Formula	System	Functional	Remark	Quadrupole coupling C_Q of ¹⁷O [MHz]	Field-gradient asymmetry η
amorphous InGaZnO4 (a-InGaZnO4)	O atom (neighbours Ga at 1.89 Å (which has 4 O), Zn at 1.95 Å (4 O), In at 2.30 Å (6 O), In at 2.50 Å (5 O); 3.98 Å from the defect) at an O vacancy (charge +2; the missing O was bonded to 3 In and 1 Zn; nearest metals In at 2.1 Å, Zn at 2.2 Å, In at 2.4 Å, In at 2.9 Å and Ga at 3.0 Å)	HSE06 on r²SCAN geometries	such values missed their lab check; a learned potential made the glass	4.12	0.55